Simulation summary

r2SCAN gives HoRhSi in Pnma a states at the Fermi level per eV per atom of its element (Ho 5d) of 0.45, a states at the Fermi level per eV per atom of its element (Rh 4d) of 0.37 and a states at the Fermi level per eV per atom of its element (Si 3p) of 0.31.
r2SCAN predicts that Rh6Th2B in Fm-3m, no. 225 has a states at the Fermi level per eV per atom of its element (Th 6d) of 0.18, a states at the Fermi level per eV per atom of its element (Th 5f) of 0.055, a states at the Fermi level per eV per atom of its element (Rh 4d) of 0.93 and a states at the Fermi level per eV per atom of its element (B 2p) of 0.13.
r2SCAN gives Al2Y11Ge8 in I4/mmm, no. 139 a states at the Fermi level per eV per atom of its element (Y 4d) of 0.51, a states at the Fermi level per eV per atom of its element (Al 3p) of 0.30, a states at the Fermi level per eV per atom of its element (Ge 4s) of 0.008 and a states at the Fermi level per eV per atom of its element (Ge 4p) of 0.12.
r2SCAN gives GaMn12Sc2Ge11 in P-6m2, no. 187 a states at the Fermi level per eV per atom of its element (Sc 3d) of 0.37, a states at the Fermi level per eV per atom of its element (Mn 3d) of 0.44, a states at the Fermi level per eV per atom of its element (Ga 4s) of 0.007, a states at the Fermi level per eV per atom of its element (Ga 4p) of 0.16, a states at the Fermi level per eV per atom of its element (Ge 4s) of 0.010 and a states at the Fermi level per eV per atom of its element (Ge 4p) of 0.12.
r2SCAN gives V2YSi2 in I4/mmm, no. 139 a states at the Fermi level per eV per atom of its element (Y 4d) of 0.41, a states at the Fermi level per eV per atom of its element (V 3d) of 0.62 and a states at the Fermi level per eV per atom of its element (Si 3p) of 0.062.
r2SCAN+rVV10 predicts that La6GeSi2Br3 in C2/m, no. 12 has a states at the Fermi level per eV per atom of its element (La 5d) of 0.71, a states at the Fermi level per eV per atom of its element (La 4f) of 0.081, a states at the Fermi level per eV per atom of its element (Ge 4s) of 0.001, a states at the Fermi level per eV per atom of its element (Ge 4p) of 0.11, a states at the Fermi level per eV per atom of its element (Si 3p) of 0.088 and a states at the Fermi level per eV per atom of its element (Br 4p) of 0.043.
r2SCAN gives PbPd6Sc in P4/mmm, no. 123 a states at the Fermi level per eV per atom of its element (Sc 3d) of 0.18, a states at the Fermi level per eV per atom of its element (Pd 4d) of 0.21, a states at the Fermi level per eV per atom of its element (Pb 6s) of 0.028 and a states at the Fermi level per eV per atom of its element (Pb 6p) of 0.25.
r2SCAN gives AlInPd2Ni2Zr2 in P-4m2, no. 115 a states at the Fermi level per eV per atom of its element (Zr 4d) of 0.95, a states at the Fermi level per eV per atom of its element (Ni 3d) of 0.82, a states at the Fermi level per eV per atom of its element (Pd 4d) of 0.33, a states at the Fermi level per eV per atom of its element (In 5s) of 0.023, a states at the Fermi level per eV per atom of its element (In 5p) of 0.40 and a states at the Fermi level per eV per atom of its element (Al 3p) of 0.46.
r2SCAN gives GaMnIr2 in P4/mmm, no. 123 a states at the Fermi level per eV per atom of its element (Ir 5d) of 0.44, a states at the Fermi level per eV per atom of its element (Mn 3d) of 0.45, a states at the Fermi level per eV per atom of its element (Ga 4s) of 0.033 and a states at the Fermi level per eV per atom of its element (Ga 4p) of 0.065.
r2SCAN gives HfSc7 in Immm, no. 71 a states at the Fermi level per eV per atom of its element (Sc 3d) of 0.91 and a states at the Fermi level per eV per atom of its element (Hf 5d) of 1.21.
r2SCAN gives SnZnBa in P63/mmc, no. 194 a states at the Fermi level per eV per atom of its element (Ba 5d) of 0.27, a states at the Fermi level per eV per atom of its element (Zn 3d) of 0.003, a states at the Fermi level per eV per atom of its element (Sn 5s) of 0.001 and a states at the Fermi level per eV per atom of its element (Sn 5p) of 0.12.
r2SCAN predicts that Fe3WSc2 in P63/mmc, no. 194 has a states at the Fermi level per eV per atom of its element (Sc 3d) of 0.81, a states at the Fermi level per eV per atom of its element (W 5d) of 0.71 and a states at the Fermi level per eV per atom of its element (Fe 3d) of 0.68.